A neutral phosphorus vacancy defect (site 1 of 6) in Nb$_{4}$AsP$_{3}$ [Pm, #6] (32-atom cell) was studied in r²SCAN, where its average outward relaxation of the first-neighbor shell around the defect equals 0.026 angstrom and its greatest distance moved by any host atom equals 0.061 angstrom.
A neutral aluminum-on-selenium antisite defect in AlSeAt [C2/m, #12] (36-atom cell) was studied in rVV10, where its average outward relaxation of the first-neighbor shell around the defect equals -0.023 angstrom and its greatest distance moved by any host atom equals 0.294 angstrom.
Within r²SCAN, a neutral aluminum vacancy defect (5-fold site) in La$_{2}$Pt$_{4}$GaAl$_{3}$ [P$\bar{4}$m2, #115] (40-atom cell) is found to have an average outward relaxation of the first-neighbor shell around the defect of -0.015 angstrom and a greatest distance moved by any host atom of 0.321 angstrom.
Within r2SCAN+rVV10, a neutral Se vacancy in Pt2S2SeTe [P2/m] (24-atom cell) is found to have an average outward relaxation of the first-neighbor shell around the defect of 0.071 angstrom and a greatest distance moved by any host atom of 0.207 angstrom.
A neutral aluminum vacancy defect (9-fold site) in Ta$_{5}$Al$_{3}$ [Fmmm, #69] (32-atom cell) was studied in r²SCAN, where its average outward relaxation of the first-neighbor shell around the defect equals -0.028 angstrom and its greatest distance moved by any host atom equals 0.145 angstrom.
A neutral copper vacancy defect in Sc$_{2}$IrCu [P4/mmm, #123] (32-atom cell) was studied in r²SCAN, where its average outward relaxation of the first-neighbor shell around the defect equals -0.049 angstrom and its greatest distance moved by any host atom equals 0.061 angstrom.
A neutral O vacancy (next to 1 Ni and 2 U) in UNiO4 [Imma] (24-atom cell) was studied in GGA-PBEsol, where its average outward relaxation of the first-neighbor shell around the defect equals 0.114 angstrom and its greatest distance moved by any host atom equals 0.572 angstrom.
A neutral Au vacancy in Zr2PdAu [P4/mmm] (32-atom cell) was studied in r²SCAN, where its average outward relaxation of the first-neighbor shell around the defect equals -0.018 angstrom and its greatest distance moved by any host atom equals 0.114 angstrom.
A neutral copper vacancy defect in Nb$_{6}$NiCu [I4/mmm, #139] (32-atom cell) was studied in r²SCAN, where its average outward relaxation of the first-neighbor shell around the defect equals -0.024 angstrom and its greatest distance moved by any host atom equals 0.052 angstrom.
A neutral selenium vacancy defect (site 3 of 6) in TiHfTaSe$_{6}$ [P3m1, #156] (36-atom cell) was studied in r2SCAN+D3(BJ), where its average outward relaxation of the first-neighbor shell around the defect equals 0.281 angstrom and its greatest distance moved by any host atom equals 0.296 angstrom.
A neutral Mg vacancy (next to 4 S) in MgZn2S2Se [P3m1] (48-atom cell) was studied in r²SCAN, where its average outward relaxation of the first-neighbor shell around the defect equals 0.010 angstrom and its greatest distance moved by any host atom equals 0.059 angstrom.
Within r²SCAN, a neutral zinc vacancy defect (8-fold site) in Ba$_{2}$Pt$_{3}$Zn$_{6}$ [P31m, #157] (33-atom cell) is found to have an average outward relaxation of the first-neighbor shell around the defect of 0.033 angstrom and a greatest distance moved by any host atom of 0.213 angstrom.
A neutral sodium vacancy defect in Na$_{2}$TiF$_{6}$ [P$\bar{3}$1m, #162] (27-atom cell) was studied in r²SCAN, where its average outward relaxation of the first-neighbor shell around the defect equals 0.125 angstrom and its greatest distance moved by any host atom equals 0.457 angstrom.
Within r²SCAN, a neutral arsenic vacancy defect in SrRhAs [P6$_{3}$/mmc, #194] (24-atom cell) is found to have an average outward relaxation of the first-neighbor shell around the defect of 0.144 angstrom and a greatest distance moved by any host atom of 0.144 angstrom.
Within r²SCAN, a neutral Cd vacancy in Cs3CdCl5 [I4/mcm] (36-atom cell) is found to have an average outward relaxation of the first-neighbor shell around the defect of -0.419 angstrom and a greatest distance moved by any host atom of 1.010 angstrom.
Within r²SCAN, a neutral tantalum-on-tungsten antisite defect in Ta$_{3}$W$_{2}$N$_{5}$ [P$\bar{6}$m2, #187] (40-atom cell) is found to have an average outward relaxation of the first-neighbor shell around the defect of 0.001 angstrom and a greatest distance moved by any host atom of 0.017 angstrom.